DFT results

hydroxylated (101) face of α-cristobalite SiO2 with 4.9 OH nm⁻² present as single silanols, band of the bend of OH bonded to Si (mixed with the Si-O stretch of OH bonded to Si; motion of the slab's own bonds; one mode per cell) at the reacting site before the step O-H* + Hf(MeCp)2Me(OMe) → O-Hf(MeCp)Me(OMe)* + MeCpH, 1.6 nm² cell by r2SCAN+rVV10 → share of the named motion in the band 61 %
bare Si(001)-2×1, band of the Si-C stretch of CH3 bonded to Si (mixed with the wag of SiH2 bonded to C and Ge; one mode per cell) at the reacting site after the step SiH3CH3(g) → SiH2CH3* + H* (at neighbouring atoms of two dimers in one row (bare Ge and bare Ge)), 2.4 nm² cell by r2SCAN+rVV10 (remark: the product may have lower forms) → share of the named motion in the band 79 %